{"compound": "Li₅SbS₃I₂", "space_group": "Pnnm", "method": "DFT (r2SCAN)", "r2SCAN band gap without spin-orbit coupling [eV]": 2.94}
{"compound": "Sr₂Nb₂O₇", "space_group": "Cmcm", "measured": "Sr2Nb2O7 (layered perovskite, Cmc21): band gap = 4.0 eV", "method": "DFT (r2SCAN)", "r2SCAN band gap without spin-orbit coupling [eV]": 2.83}
{"compound": "BaMg₂Ga₂N₄", "space_group": "Cm", "method": "DFT (r2SCAN)", "r2SCAN band gap without spin-orbit coupling [eV]": 2.49}
{"compound": "RaZrN2", "space_group": "P4/nmm", "method": "DFT (r2SCAN)", "r2SCAN band gap without spin-orbit coupling [eV]": 1.32}
{"compound": "LiSi₂B", "space_group": "P4₂/nmc", "method": "DFT (r2SCAN)", "r2SCAN band gap without spin-orbit coupling [eV]": 1.30}
{"compound": "SrBr2·6H2O", "space_group": "P321", "method": "DFT (r2SCAN)", "r2SCAN band gap without spin-orbit coupling [eV]": 4.74}
{"compound": "YTi₂TaO₈", "space_group": "C2/m", "method": "DFT (r2SCAN)", "r2SCAN band gap without spin-orbit coupling [eV]": 2.80}
{"compound": "C₁₆H₂₀N₄O₄", "space_group": "P1̄", "method": "DFT (r2SCAN)", "r2SCAN band gap without spin-orbit coupling [eV]": 3.35}
{"compound": "Na₃AgSn₂O₆", "space_group": "C2/m", "method": "DFT (r2SCAN)", "r2SCAN band gap without spin-orbit coupling [eV]": 1.27}
{"compound": "AgSO3F", "space_group": "P21", "method": "DFT (r2SCAN)", "r2SCAN band gap without spin-orbit coupling [eV]": 2.94}
{"compound": "NaAsTeO6", "space_group": "P-31c", "method": "DFT (r2SCAN)", "r2SCAN band gap without spin-orbit coupling [eV]": 3.58}
{"compound": "AgB₃O₅", "space_group": "Pna2₁", "method": "DFT (r2SCAN)", "r2SCAN band gap without spin-orbit coupling [eV]": 2.71}